Simulation summary

transition-state theory on rev-vdW-DF2//r2SCAN+rVV10 gives the reaction Co(CO)3(NO) → Co(CO)2(NO)* + CO* at a full inhibitor layer of butanethiol (bound by BuSH → C4H9S* + ½ H2; 6.1 per nm²), less one molecule per cell, on pristine Cu(111) (1.48 nm² cell, gas at 10 Pa) (remark: not checked against measurements; from a constrained structure, not a true saddle; the inhibitors move aside, over an unknown barrier; the top may be a constrained point on the way into the layer; with estimated vibrations) a log10[k(250 °C)/s⁻¹] for the adsorbed precursor state reacting of -4.5.
r2SCAN+rVV10 gives the reaction HfCl4 → HfCl3* + Cl* at a full inhibitor layer of 1,3-diisopropylimidazol-2-ylidene (bound by IiPr → C9H15N2* + ½ H2; 1.9 per nm²) on pristine Ru(0001) (1.57 nm² cell) (remark: not checked against measurements; an unconfirmed saddle; the inhibitors move aside, over an unknown barrier) an apparent barrier (transition state vs. separated reactants) of 0.66 eV, an Ea from the adsorbed state of 1.16 eV and a shift of the transition-state energy by the inhibitor, inhibited less uninhibited surface, each at its best site of 3.48 eV.
transition-state theory on optB88-vdW//r2SCAN+rVV10 predicts that the reaction [C2H6N]* + RuCpEt(CO)2 → [C2H6N]Ru(C5H5)Et(CO)* + CO (RuCpEt(CO)2 = dicarbonyl(cyclopentadienyl)(ethyl)ruthenium) at a full inhibitor layer of bis(dimethylamino)dimethylsilane (bound by SiMe2(NMe2)2 → SiC4H12N* + C2H6N*; 1.1 per nm²) on bare (100) face of TiN (1.78 nm² cell, gas at 10 Pa) (remark: not checked against measurements; an unconfirmed saddle; its electronic state is in doubt; with estimated vibrations) has a base-10 logarithm of the per-site net rate in s⁻¹ at 150 °C, assuming no competing reactions of -19.7, a base-10 logarithm of the per-site net rate in s⁻¹ at 250 °C, assuming no competing reactions of -16.4 and a base-10 logarithm of the per-site net rate in s⁻¹ at 350 °C, assuming no competing reactions of -14.0.
HSE06-D3(BJ)//r2SCAN+rVV10 gives H2 adsorbed on amorphous HfO2 (6.7 OH/nm²) after the reaction Ru(dmbd)(CO)3 → Ru(dmbd)(CO)2* + CO (1.19 nm² cell) (remark: not checked against measurements; one patch of a glass that a learned potential made; the precursor's own reaction is doubtful) an adsorption energy of the intact molecule, negative when bound of -0.13 eV.
rev-vdW-DF2//r2SCAN+rVV10 predicts that the reaction MoOCl3* + H2 → MoHOCl2* + HCl on amorphous MoO3 with 4.1 OH per nm² (a model of molybdenum's native oxide), carrying the product of MoOCl4 → MoOCl3* + Cl* (1.46 nm² cell) (remark: not checked against measurements; one patch of a glass that a learned potential made; the precursor's own reaction is doubtful) has a reaction energy to the adsorbed products, relative to the separated reactants of 1.03 eV and a reaction energy between isolated reactants and isolated products of 0.91 eV.
optB88-vdW//r2SCAN+rVV10 predicts that the reaction C4H4N* + H2 → pyrrole + H* at a full inhibitor layer of pyrrole (bound by pyrrole → C4H4N* + ½ H2; 4.7 per nm²) on pristine W(110) (1.48 nm² cell) (remark: r2SCAN+rVV10 missed its lab check on layers' densities and losses) has a reaction energy to the adsorbed products, relative to the separated reactants of -0.97 eV, a reaction energy between isolated reactants and isolated products of 0.12 eV and an energy cost of desorbing the volatile by-product of 1.09 eV.
transition-state theory on r2SCAN+rVV10 gives the reaction Ru(EtCp)* + H2 → RuH* + EtCpH on β-Si3N4(0001) with 6.0 OH and 6.0 NH per nm², carrying the product of O-H* + Ru(EtCp)(dmpd) → O-Ru(EtCp)* + Hdmpd (1.50 nm² cell, gas at 10 Pa) (remark: not checked against measurements; a lower path may exist; a structure isn't fully relaxed; includes a rearrangement of the surface; the product can fall back, so it assumes a further step that takes 1 s; the reference surface relaxed to a lower form; the slab has a lower form; with estimated vibrations) a base-10 logarithm of the per-site net rate in s⁻¹ at 150 °C, assuming no competing reactions of -13.8, a base-10 logarithm of the per-site net rate in s⁻¹ at 250 °C, assuming no competing reactions of -13.4, a base-10 logarithm of the per-site net rate in s⁻¹ at 350 °C, assuming no competing reactions of -13.1 and a base-10 logarithm of the per-site net rate in s⁻¹ at 450 °C, assuming no competing reactions of -12.9.
optB88-vdW//r2SCAN+rVV10 predicts that the reaction Si-H* + Hf(NEtMe)4 → Si-NEtMe* + HfH(NEtMe)3 (Hf(NEtMe)4 = tetrakis(ethylmethylamido)hafnium) on α-cristobalite SiO2(101) with a surface Si-H density of 4.9 nm⁻² (1.63 nm² cell) (remark: not checked against measurements) has a reaction energy to the adsorbed products, relative to the separated reactants of -0.32 eV, a reaction energy between isolated reactants and isolated products of 0.13 eV and an energy cost of desorbing the volatile by-product of 0.46 eV.